DFT results

According to MACE-MPA-0 (machine-learned potential), Al₅InAs₃P₃ (P3m1) has a bulk modulus of 82 GPa. According to LDA, CdPb₂SSe₂ (I4mm) (+1.6% isotropic strain within the (001) plane) has a density of states within about 0.2 eV of the Fermi level of 0.086 states/eV per atom. According to r²SCAN+D3(BJ), C₂₀H₁₀Cl₈O₄ (P-1) has a hole mass (harmonic mean over directions) of 2.610 m_e. At the r²SCAN+rVV10 level, Sn₄Co₂Y₃ (P-6) shows a formation energy of -0.56 eV/atom.